crystal & method & result \\
\hline
1L-ZrSe2/1L-MoSeS & HSE06 with r2SCAN's spin-orbit shift & calculated bandgap of MoSeS 1.94 eV; calculated bandgap of ZrSe2 1.08 eV \\
1L-CdI2/1L-SnSe2 & HSE06 with r2SCAN's spin-orbit shift & calculated bandgap of SnSe2 1.45 eV; calculated bandgap of CdI2 3.12 eV \\
1L-BiOI/1L-phosphorene & HSE06 with r2SCAN's spin-orbit shift & calculated bandgap of phosphorene 1.55 eV; calculated bandgap of BiOI 2.01 eV \\
1L-In2Se3-oct/1L-TeO2 & HSE06 with r2SCAN's spin-orbit shift & calculated bandgap of TeO2 3.67 eV; calculated bandgap of In2Se3-oct 1.50 eV \\
1L-W0.75Mo0.25S2/1L-MoS2 & HSE06 with r2SCAN's spin-orbit shift & calculated bandgap of MoS2 2.07 eV; calculated bandgap of W0.75Mo0.25S2 2.05 eV \\